Calculated properties

Cu replacing Ga near the interface of an amorphous Al₂O₃ layer on amorphous InGaZnO₄, 1.9 Å into the amorphous InGaZnO4 from interface 1 / TASK (remark: one site in one model; the glass itself may hold the carrier; an unsure charge correction; the same calculation in HSE06 missed its lab check) / E_t − E_v (0/-1), a-InGaZnO₄: 0.71 eV
vacant O site with NH introduced, near the interface of amorphous SiO₂ on amorphous InGaZnO₄, 6.4 Å into the amorphous InGaZnO4 from interface 1 / TASK (remark: one site in one model; one charge is only metastable; the glass itself may hold the carrier; the same calculation in HSE06 missed its lab check) / E_t − E_v (+1/0), a-InGaZnO₄: -0.01 eV